First-principles data

orthorhombic Ba2P2SnTe (space group No. 62); r²SCAN+rVV10; formation energy from the elements: -1.07 eV per atom
rhombohedral Hf2N3Y2 (space group No. 166); r²SCAN; formation energy from the elements: -1.68 eV per atom
hexagonal C3MoTi2 (space group No. 194); r²SCAN; formation energy from the elements: -0.76 eV per atom
triclinic As4Co3HNiTe4 (space group No. 1), without spin polarization; r²SCAN; formation energy from the elements: -0.12 eV per atom
cubic NbRu2Y (space group No. 225); r²SCAN; formation energy from the elements: -0.31 eV per atom
triclinic BaBi4KPtRh3 (space group No. 2); r²SCAN+rVV10; formation energy from the elements: -0.39 eV per atom
Au2Al3Pb (space group P-3m1); r²SCAN; formation energy from the elements: -0.35 eV per atom
Y2GaIrW2O12 (space group P21); r²SCAN; formation energy from the elements: -2.55 eV per atom
trigonal Ni25Si9 (space group No. 147); r²SCAN; formation energy from the elements: -0.44 eV per atom
trigonal S2Sr3Te (space group No. 164); r²SCAN+rVV10; formation energy from the elements: -2.30 eV per atom
orthorhombic AuNTi2 (space group No. 63); revTPSS; formation energy from the elements: -1.20 eV per atom
orthorhombic Te3Th (space group No. 63); r²SCAN+D4; formation energy from the elements: -1.10 eV per atom
orthorhombic In2Mo3O12; HSE06; formation energy from the elements: -1.89 eV per atom
rhombohedral Be2CaTe2 (space group No. 166); r²SCAN+rVV10; formation energy from the elements: -0.50 eV per atom
rhombohedral LaNdO3 (space group No. 161); r²SCAN; formation energy from the elements: -3.60 eV per atom
NiCuZn2Sb (space group P3m1); r²SCAN+rVV10; formation energy from the elements: -0.03 eV per atom